Simulation summary

amorphous SiO2 with 4.1 OH per 100 Å² of surface, reaction O-H* + Ru(EtCp)2 → O-Ru(EtCp)* + EtCpH (Ru(EtCp)2 = bis(ethylcyclopentadienyl)ruthenium) at a full inhibitor layer of (dimethylamino)trimethylsilane (bound by SiMe3(NMe2) + H* → SiC3H9* + C2H7N; 2.8 per nm²), 10 Pa gas pressure, 1.45 nm² cell by transition-state theory on optB88-vdW//r²SCAN+rVV10 (remark: not checked against measurements; a higher saddle may lie on the way; an unconfirmed saddle; one patch of a glass that a learned potential made; the slab has a lower form; with estimated vibrations) → Arrhenius Ea of the reaction from the adsorbed state at 250 °C 4.06 eV, log10 of the rate constant from the adsorbed state in s⁻¹ at 250 °C -28.0, log10(k_−1/s⁻¹) for the reverse step at 250 °C 5.7, log10 of the reactive uptake coefficient at 250 °C -39.0
amorphous Si3N4 with 4.3×10¹⁴ cm⁻² NH2 and 4.3×10¹⁴ cm⁻² NH, reaction N-H* + IiPr → N* and (IiPr·H)* (IiPr = 1,3-diisopropylimidazol-2-ylidene), 10 Pa gas pressure, 2.33 nm² cell by transition-state theory on optB88-vdW//r²SCAN+rVV10 (remark: r2SCAN+rVV10 missed its lab check on sticking probabilities; its edge-sharing tetrahedra may be unusually reactive; one patch of a glass that a learned potential made; the slab has a lower form) → Arrhenius Ea of the reaction from the adsorbed state at 250 °C 0.40 eV, log10 of the rate constant from the adsorbed state in s⁻¹ at 250 °C 8.4, log10(k_−1/s⁻¹) for the reverse step at 250 °C 11.8, log10(r_fwd / s⁻¹) per site at 250 °C, reverse reaction neglected 4.3
bare W(110) surface, reaction Mo(cht)(CO)3 → C10H7MoO3* + H* (by C-H scission; Mo(cht)(CO)3 = tricarbonyl(cycloheptatriene)molybdenum) at a full inhibitor layer of trimethoxy(propyl)silane (bound by Si(nPr)(OMe)3 → SiC5H13O2* + CH2O* + ½ H2; 2.0 per nm²), less one molecule per cell,, 10 Pa gas pressure, 1.48 nm² cell by transition-state theory on rev-vdW-DF2//r²SCAN+rVV10 (remark: not checked against measurements; the reference layer relaxed to a lower form; with estimated vibrations) → Arrhenius Ea of the reaction from the adsorbed state at 250 °C 1.28 eV, log10 of the rate constant from the adsorbed state in s⁻¹ at 250 °C 0.8, log10(k_−1/s⁻¹) for the reverse step at 250 °C 5.7, log10 of the reactive uptake coefficient at 250 °C 0.0